Formula	Symmetry	System	Theory	Remark	Result	experiment
Ag$_2$Au$_2$In	R3m	neutral gold vacancy (V$_{Au}$) (next to 9 Au and 3 In), 35-atom cell, from the pure elements	AM05	doubtful: it includes the strain energy of another functional's geometry	defect formation energy 0.88 eV	-
CoOsV$_2$	P4/mmm	-	DFT (LDA)	-	density of states within about 0.4 eV of the Fermi level 1.222 states/eV per atom; spin polarisation near the Fermi level 5.46 %; largest spin moment on one atom 1.155 μB; orbital moment of the most magnetic element 0.054 μB; energy of mixing from VCo and VOs in the Pm-3m structure -19.38 meV/atom	-
Ga$_2$Nb$_2$Ti	P4/mbm	substitutional tantalum impurity at the titanium site (Ta$_{Ti}$), 1 in 6	DFT-r2SCAN	-	substitution energy -0.06 eV	-
BaCaGa	P4/nmm	-	DFT-r2SCAN	-	volume 36.5 Å³ per atom	-
(0001)-oriented Pd$_2$Pt$_7$ surface	P$\bar{3}$1m	6.8 Å film	MS-PBEl	doubtful: it includes the strain energy of another functional's geometry	surface energy 1.71 J/m²	-
RuO$_2$ (ruthenium(IV) oxide)	C2/m	-	DFT-r2SCAN	-	lattice constant a 13.93 Å; lattice constant b 3.094 Å; lattice constant c 4.647 Å	-
Ga3AlP4	I212121	Sb substituting for P (next to 1 Al and 3 Ga), 1 in 16	DFT-r2SCAN	-	lattice constant a 5.504 Å; lattice constant b 5.505 Å; lattice constant c 21.97 Å; mean distance from the doped site to its 4 nearest neighbours 2.557 Å; change in volume per atom 2.294 %	-
(100)-oriented Al$_4$InPSb$_4$ surface	I$\bar{4}$	14.4 Å film	TASK	-	ionization potential 5.14 eV	-
Co5Ni4	I4/mmm	neutral Co vacancy (next to 6 Co and 6 Ni), 27-atom cell	DFT-PBEsol	-	mean outward shift of the defect site's first shell of neighbours -0.007 Å; largest shift of a host atom 0.021 Å	-
Ga$_3$InSSe$_3$	-	neutral sulfur vacancy (V$_{S}$) in a sheet, 48-atom cell	HISS	doubtful	electron affinity 4.44 eV	-
NbS$_2$Se$_2$W	Cm	neutral antisite sulfur on the selenium sublattice (S$_{Se}$) (site 1 of 4), 24-atom cell, from the pure elements	PET-MAD-S 1.6 (machine-learned potential)	doubtful: it includes the strain energy of another functional's geometry	defect formation energy -0.42 eV	-
(110)-oriented Au$_4$RhY$_5$ surface	P4/mmm	7.5 Å film	DFT-HSE06	doubtful: it includes the strain energy of another functional's geometry	surface energy 1.07 J/m²	-
Ag$_2$AlMo$_{12}$Pt	P2/m	neutral antisite molybdenum on the silver sublattice (Mo$_{Ag}$) (site 2 of 2), 32-atom cell, from the pure elements	SevenNet-0 (machine-learned potential)	-	defect formation energy -1.44 eV	-
(010)-oriented Ca$_2$CrNbO$_6$ surface	P2$_1$/c	8.2 Å film	PET-OMat-S (machine-learned potential)	not the ground state	surface energy 1.25 J/m²	-
Hf4SiN3	P63/mmc	S substituting for N (site 1 of 2), 1 in 18	DFT-r2SCAN	-	lattice constant a 3.235 Å; lattice constant c 23.76 Å; mean distance from the doped site to its 6 nearest neighbours 2.505 Å; change in volume per atom 2.125 %	-
AlGa$_3$Mg$_2$O$_8$	C2/m	neutral gallium vacancy (V$_{Ga}$) (6-fold site), 28-atom cell, from the pure elements	DFT-r2SCAN	-	defect formation energy 9.54 eV	-
LiNbO3-type zinc metastannate	-	substitutional rhenium impurity at the zinc site (Re$_{Zn}$), 1 in 8	DFT-PBEsol	-	calculated widest gap near the Fermi level 0.879 eV; calculated gap between filled and empty levels 0.000 eV	undoped ZnSnO3 (R3c): band gap 3.4 eV
Sc3InAl2N6	Pm	Sn substituting for Al (site 2 of 2), 1 in 8	DFT-PBEsol	-	lattice constant a 4.459 Å; lattice constant b 4.435 Å; lattice constant c 6.877 Å; mean distance from the doped site to its 6 nearest neighbours 2.225 Å; change in volume per atom 1.317 %	-
SrGaSi	P-6m2	(11-20) surface, 22.9 Å film	DFT-r2SCAN	-	calculated band gap 0.00 eV	-
CsNO$_2$ (cesium nitrite)	P3$_1$21	substitutional germanium impurity at the nitrogen site (Ge$_{N}$), 5.56% Ge	DFT-r2SCAN	-	net spin moment of the cell 1 μB; largest spin moment on one atom 0.234 μB	-
O$_8$Pb$_3$SrTi$_2$	Amm2	-	DFT-r2SCAN	doubtful	mean electron mass 0.70 electron masses	-
K$_3$S$_4$W	I$\bar{4}$3m	-	MACE-MPA-0 (machine-learned potential)	-	energy of formation -0.97 eV per atom	-
B$_2$C$_2$Lu	P4/mbm	-	DFT-r2SCAN	-	calculated band gap 0.00 eV	B2C2Lu (phase not stated): band gap 0 eV (a metal, no gap)
(010)-oriented Hf$_2$N$_6$Sc$_3$Zr surface	C2/m	14.3 Å film	HSEsol	-	calculated band gap 0.00 eV	-
Sc5Si3	P63/mcm	Bi substituting for Sc (8-fold site), 3.33% Bi	DFT-r2SCAN	-	lattice constant a 7.931 Å; lattice constant c 5.813 Å; mean distance from the doped site to its 8 nearest neighbours 2.947 Å; change in volume per atom 0.758 %	-
RhPd3Te6	R3	Cl substituting for Te (site 2 of 2), 1 in 18	DFT-HSE06	-	substitution energy -0.20 eV	-
BiSb$_3$Y$_4$	I4/mmm	-	DFT-r2SCAN	-	density 6.359 g/cm³; mean distance to the nearest neighbour 3.108 Å; lattice constant a 6.239 Å; lattice constant c 12.48 Å; mean distance from Y to its 6 nearest neighbours 3.119 Å	-
(100)-oriented Ba$_2$HfSe$_4$ surface	I4/mmm	10.2 Å film	DFT-HSE06	-	surface energy 0.34 J/m²	-
D022 titanium trialuminide	-	substitutional gold impurity at the aluminum site (Au$_{Al}$) (site 1 of 2), 1 in 27	DFT-r2SCAN	-	lattice constant a 3.839 Å; lattice constant c 8.546 Å; mean distance from the doped site to its 12 nearest neighbours 2.833 Å; change in volume per atom 0.596 %	-
(100)-oriented AlGa$_4$N$_3$P$_2$ surface	C2	7.7 Å film	optB88-vdW	doubtful: the cells may differ in a second way, such as a distortion that only some of them made, so their differences needn't come from the stated change	calculated smallest direct gap 0.905 eV	-
Sc$_2$Y	P$\bar{3}$m1	-	BEEF-vdW	-	density of states within about 0.4 eV of the Fermi level 1.794 states/eV per atom	-
(001)-oriented CdO$_2$Rb$_2$ surface	Pbcn	9.4 Å film	DFT-r2SCAN	-	electron affinity 1.62 eV	-